crystal & space group & method & result \\
\hline
orthorhombic FeAm3O6 & Cmc21, no. 36 & r2SCAN+U shifted to the HSE06 gap & calculated absorption edge offset above E_g 0.06 eV; absorption threshold for vertical transitions at α = 10 μm⁻¹ 2.32 eV; linear absorption coefficient (direct transitions, 589 nm) 0.00 per μm; ideal solar cell efficiency for a 0.5 μm thick absorber with direct absorption only 17.9 % \\
triclinic Ni13Al2 & P-1, no. 2 & r2SCAN & total magnetic moment per atom 0.43 μB per atom \\
orthorhombic Cs2KNaTe2 & Ibam, no. 72 & HSE06 & calculated smallest direct band-gap energy E_g,dir 2.98 eV; calculated SOC-corrected band gap 2.63 eV; calculated smallest direct gap including spin–orbit coupling (SOC) 2.74 eV \\
monoclinic Y6NiSe5 & C2/m, no. 12 & r2SCAN & ħω_p 1.44 eV; rms Fermi velocity ⟨v_F²⟩^(1/2) 2.63 ×10⁵ m/s; resistivity–mean free path product (ρλ) 67.2 ×10⁻¹⁶ Ω m²; ħω_p,min 1.28 eV; maximum Drude plasma frequency 1.60 eV; ρ × λ (best axis) 53.3 ×10⁻¹⁶ Ω m² \\
Ra2MgF6 & I4/mmm & r2SCAN & heat of formation -4.01 eV atom⁻¹ \\
rhombohedral PaOBrCl & R3m, no. 160 & r2SCAN+rVV10 & magnetisation μ_0M 0.13 T; Fermi-level spin polarization 100 % \\
monoclinic CoMnSeO6 & C2/c, no. 15 & HSE06 & calculated bandgap 1.66 eV \\
orthorhombic SrCuZn2Ga & Imm2, no. 44 & r2SCAN & wavelength of the reflectance dip 650 nm; reflectance at the local minimum of the reflection spectrum 70 % \\